formula	symmetry	theory	remark	result
rhombohedral Cu3 Hf3 S8	R-3m, rhombohedral	r²SCAN+rVV10	-	largest atomic moment 0.24 μB; magnetisation 0.00 T; size of the spin polarisation at Fermi level 0.00 %; lead of parallel spins over the best other order -5 meV per magnetic atom
tetragonal Al3 Fe4	I4/mmm, tetragonal	r2SCAN meta-GGA	-	largest atomic moment 2.69 μB; magnetisation 0.00 T; size of the spin polarisation at Fermi level 0.00 %; lead of parallel spins over the best other order -14 meV per magnetic atom
Zn3MnS4	P3m1	r2SCAN meta-GGA	-	largest atomic moment 4.10 μB; magnetisation 0.00 T; lead of parallel spins over the best other order -135 meV per magnetic atom
orthorhombic Cu1 S4 Ti1 Zr1	Imma, orthorhombic	r2SCAN meta-GGA	the magnetic order is undecided	largest atomic moment 0.48 μB; magnetisation 0.06 T; size of the spin polarisation at Fermi level 57 %; lead of parallel spins over the best other order 2 meV per magnetic atom